B1WC predicts that MgZn<sub>2</sub>S<sub>3</sub> [I-4m2, no. 119] (P = 1 GPa) has a calculated band gap of 3.54 eV.